Simulation summary

VPt3S2Se6, Bi substituting for S (next to 3 Pt) in a sheet, 1 in 6 | DFT (PBEsol) (remark: doubtful) | electron work function: 5.22 eV
Pd3PtW2 (space group Pmm2), (110) surface plane, 4.5 Å thick film | r2SCAN+SOC | electron work function: 5.02 eV
AlPb2Ti5 (space group I4/mcm), (100) surface plane, 10.6 Å thick film | optPBE-vdW | electron work function: 4.41 eV
RhSn4 (space group I4_1/acd), (001) surface plane, 5.8 Å thick film | vdW-DF3-opt2 | electron work function: 4.41 eV
Co4Ni4Pt (space group I4/mmm), (110) surface plane, 5.3 Å thick film | r2SCAN meta-GGA | electron work function: 4.64 eV
CuHf3 (space group P4/mmm), (110) surface plane, 8.8 Å thick film | DFT (PBEsol) | electron work function: 4.08 eV
Fe4RhZr5 (space group P4/mmm), (110) surface plane, 8.9 Å thick film | HSE06 hybrid DFT (remark: doubtful) | electron work function: 4.07 eV
C2N2Ti5V3 (space group Cm), (010) surface plane, 6.8 Å thick film | r2SCAN meta-GGA | electron work function: 3.88 eV
Al2Cu3Ti (space group P6_3/mmc), (10-10) surface plane, 3.5 Å thick film | HSE06 hybrid DFT | electron work function: 4.18 eV
NbNi2 (space group P6_3/mmc), (10-10) surface plane, 12.3 Å thick film | DFT (PBEsol) | electron work function: 4.37 eV
AlHf5Pb2 (space group I4/mcm), (101) surface plane, 4.9 Å thick film | DFT (PBEsol) | electron work function: 4.27 eV
Cu3Ir2 (space group R-3m), (10-11) surface plane, 9.2 Å thick film | SOGGA | electron work function: 4.93 eV
VRh2Ga (space group I4/mmm), (100) surface, 7.8 Å film | r2SCAN meta-GGA | electron work function: 4.37 eV
In2Rh2Sn, (10-10) film, approximately 8 Å thick, indexed in the ordered unit cell, with Ga on the outermost In sites | SOGGA | electron work function: 4.53 eV
TiIrCoSi (space group F-43m), (110) surface, 6.3 Å film | HSE06 hybrid DFT (remark: not the ground state; doubtful: this k-mesh is coarse for a metal) | electron work function: 4.49 eV
LaS2Y (space group R-3m), (11-20) surface plane, 5.9 Å thick film | r2SCAN meta-GGA | electron work function: 2.28 eV